Calculated properties

r2SCAN+rVV10 run on Pt2SeBr2 (space group I41/amd) finished: magnetic moment = 0.00 μB/atom
r²SCAN run on TaFe5Al2 (space group I41md, No. 109) finished: magnetic moment = 0.00 μB/atom
r²SCAN run on LiCuF4 (space group I41md, No. 109) finished: magnetic moment = 0.00 μB/atom
PBE run on Y2MgSe4 spinel finished: magnetic moment = 0.00 μB/atom
r²SCAN run on Mn2Rh4Se3S5 (space group Pm, No. 6) finished: magnetic moment = 0.00 μB/atom
r2SCAN+rVV10 run on Cr2O4(IO3) (space group P1, No. 1) (remark: the magnetic order is undecided) finished: magnetic moment = 0.30 μB/atom
r²SCAN run on CaZrTiO5 (space group Pmn21) finished: magnetic moment = 0.00 μB/atom
PBE run on HfAs (space group P63/mmc, No. 194) finished: magnetic moment = 0.00 μB/atom
PBE run on La5Bi3I (space group P63/mcm) finished: magnetic moment = 0.00 μB/atom
r2SCAN+U run on CoMnO2 (space group P21/c, No. 14) finished: magnetic moment = 0.00 μB/atom
r2SCAN+U run on Lu7Cr5O18 (space group P21/c, No. 14) (remark: the magnetic order is undecided) finished: magnetic moment = 0.10 μB/atom
r²SCAN run on NaTlZn2S4 (space group R-3m, No. 166) finished: magnetic moment = 0.00 μB/atom